First-principles data

| compound | space group | system | functional | result |
|---|---|---|---|---|
| PdNiGe2 | Pmn21 | +0.75% biaxial strain in the (001) plane | r²SCAN | N(E) within ~0.2 eV of EF 0.298 states/eV per atom; ΔE vs. the undeformed cell 0.952 meV atom⁻¹; average in-plane stress (tensile positive) 1.447 GPa |
| zinc silicon nitride | P3m1 | - | GGA-PBE | bulk modulus B0 166 GPa |